First-principles data

PBEsol predicts that CsK3SSe (R3m) has a low-frequency dielectric constant of 6.7.